- sphalerite-structure AlN:(Be,Ge) with 8.33 at.% Be and 8.33 at.% Ge relative to all cations, fully relaxed, single Al40Be4Ge4N48 SQS: HSE06 on r2SCAN+rVV10 geometries (remark: not checked against measurements) VBM relative to wurtzite, aligned at the anions 0.01 eV, conduction band minimum relative to that of the wurtzite phase, anion-aligned -0.73 eV
- tetragonal Nb4N3 (I4/mmm, no. 139), B diffusing interstitially, on the way B takes a site of N and pushes that atom out, at the highest saddle for diffusion within the (001) plane, B next to 6 Nb, host N displaced off the lattice sites: r²SCAN partial charge on boron from Bader analysis -1.10 e, V_Bader(B) 10.2 Å³
- SiO2(0001) (α-quartz) bearing 9.7 F nm⁻², etch step (*O)SiF3 + Cl(g) → *O• + SiClF3(g) (Cl• breaking the last Si-O back bond, from the Si side; once the site has reacted with 1 HF), lateral cell area of 1.44 nm²: r2SCAN+rVV10 (remark: not checked against measurements) desorption energy of the product molecule 0.50 eV
- rutile TiO2 (P42/mnm), Pd on Ti's site, charge -1, spin 1/2, about D2h symmetry: HSE06 summed spin population Σρ(O) 0.20 electrons, summed spin population Σρ(Pd) 0.64 electrons, summed spin population Σρ(Ti) 0.17 electrons